Computed values

ZrB2 (space group P6/mmm), C trapped at a vacancy of B, C–B coordination number 3, E_f(V_B) included, reference states: diamond and elemental B | r²SCAN+rVV10 on rescaled r²SCAN geometries (remark: not checked against measurements) | E_sol (no ZPE) 1.79 eV
HfB2 (space group P6/mmm), N trapped at a vacancy of B, N adjacent to 2 B, relative to the vacancy-free host and N2 gas, pure B as reservoir for the removed B | r2SCAN (remark: not checked against measurements) | E_sol (no ZPE) 3.77 eV | solution energy E_sol including zero-point energy 3.77 eV